| Crystal | System | Functional | Remark | ¹¹⁵In nuclear quadrupole coupling constant (C_Q) [MHz] |
|---|---|---|---|---|
| a-InGaZnO4 model prepared by cooling at 3 K/ps | In atom (bonded to 6 O at 2.04 to 2.54 Å), pristine structure from quench run 8 | HSE06 on r2SCAN geometries | such values missed their lab check, which had only other elements; a learned potential made the glass | 383 |